DFT (LDA) gives Ra(110) surface (Im-3m) (17.9 Å thick layer) a calculated energy gap of 0.00 eV.
revPBE gives NiAs-type CrTe(10-10) surface (P6₃/mmc) (14.0 Å thick layer) a total magnetic moment per atom of 1.87 Bohr magnetons per atom.
DFT-PBE gives ordered Hf₀.₇₅Zr₀.₂₅Al₃ (Amm2) (remark: doubtful: it relaxed to a cell whose proportions differ from the given one's by over 8%) an E_f of -0.43 eV/atom.
PET-OMat-S (machine-learned potential) predicts that the neutral point defect V_Sb in NaCl-type LaSb (La-rich case, periodic cell with 32 atoms) has a defect formation energy of 0.12 eV.
r2SCAN+D3(BJ) predicts that ordered Ga₀.₈Al₀.₂As(100) surface (Imm2) (4.0 Å thick layer) has an electron affinity χ of 3.62 eV.
DFT (r2SCAN) gives the neutral point defect As_In in ordered In₀.₅Ga₀.₅P₀.₅As₀.₅ (R3m) (28-atom supercell, referenced to the pure elements) (remark: doubtful: it includes the strain energy of another functional's geometry) a defect formation energy of 2.22 eV.
DFT-PBE gives CoFe(010) surface (Imma) (4.0 Å thick layer) a D(E) averaged from about 0.2 eV below to about 0.2 eV above EF of 0.842 states/eV per atom, a spin polarization near the Fermi level of -65.78 % and a max. atomic spin moment ms of 2.716 μ_B.
PBE+D3(BJ) gives ordered TiCl₁.₅I₁.₅ (Pm) an average nearest-neighbor distance around I (CN = 2) of 2.779 Å.
DFT (r2SCAN) gives the point defect In_Si in ordered Ta₃Ge₀.₅Si₀.₅ (Pm-3) (1 in every 4 substituted) a ΔE_sub of 1.29 eV.
DFT (r2SCAN) predicts that CsCl-type KCl has an E_f of -2.17 eV/atom. Experimentally, KCl (Fm-3m) has a formation enthalpy of -104.4 kcal/mol, or -2.264 eV/atom (from solid metal and gaseous halogen).
DFT-PBEsol gives Cl substituting for Se in CdCr2Se4 (I41/amd) (1 in 16) (remark: doubtful: the moment doesn't fit the electron count, so bands are partly filled on this k-mesh) a net magnetic moment of the simulation cell (spin only) of 24.89 μ_B and a max. atomic spin moment ms of 3.136 μ_B.
DFT (r2SCAN) predicts that the (110) surface of rock-salt SrS (Fm-3m) (16.9 Å film) has an electron affinity χ of 1.79 eV.
DFT (r2SCAN) gives Cr₃Si(110) surface (Fm-3m) (8.0 Å thick layer) (remark: doubtful) a D(E) averaged from about 0.2 eV below to about 0.2 eV above EF of 0.649 states/eV per atom, a spin polarization near the Fermi level of -14.36 % and a max. atomic spin moment ms of 2.751 μ_B.
DFT (LDA) predicts that Ge₂Bi₂Se₂Te₃ (Cm) has a volume of 29.0 Å³/atom.
DFT-PBE predicts that MnFeSe₂ (P-3m1) has a lattice parameter along the a axis of 3.802 Å, a lattice parameter c of 5.306 Å, a D_calc of 6.719 g/cm^3, a mean nearest-neighbor separation of 2.522 Å and a minimum nearest-neighbour distance of 2.479 Å.
DFT-PBE predicts that HfNbAl₆ (C2/m) has a volume of 16.7 Å³/atom.
MACE-MPA-0 (machine-learned potential) gives Ti₄C₃N(11-20) surface (R-3m) (7.6 Å thick layer) a surface energy of 3.27 J/m^2.
DFT-PBEsol predicts that a sheet of InSbTe3 (remark: doubtful) has a valence band maximum below the vacuum level of 5.20 eV.
DFT (r2SCAN) gives Ca₆SnPbO₂ (Fm-3m) an arithmetic mean of the Voigt and Reuss shear moduli of 50.49 GPa, a polycrystalline Young's modulus (Hill) of 118.0 GPa, a Poisson's ratio νH in the Hill approximation of 0.169, an aggregate compressional wave velocity VP of 5.378 km/s, a polycrystalline shear wave velocity of 3.396 km/s and a Debye temperature from elastic constants of 392.9 K.
PET-OMat-S+D3(BJ) (machine-learned potential) predicts that the neutral point defect Teᵢ in ordered MoSe₁.₅Te₀.₅ (P3m1) (24-atom supercell, referenced to the pure elements) (remark: doubtful: the cells may differ in a second way, such as a distortion that only some of them made, so their differences needn't come from the stated change) has a defect formation energy of 3.43 eV.
DFT-PBEsol gives AlIn₅As₆(010) surface (Cm) (12.8 Å thick layer) an electron affinity χ of 4.21 eV.
PBE+D3(BJ) gives Te substituting for Se in TiSSe (P3m1) (1 in 9) a ΔE_sub of 0.61 eV.
vdW-DF2 predicts that LaY(11-20) surface (P3m1) (3.7 Å thick layer) has a D(E) averaged from about 0.2 eV below to about 0.2 eV above EF of 2.559 states/eV per atom.
rigid-ion Morse (force field) predicts that h-MgO(0001) surface (P6₃/mmc) (6.3 Å thick layer) has a surface energy of 0.88 J/m^2. In experiments on MgO (Fm-3m), the mean surface energy is 1.2 J/m² (approximate experimental value).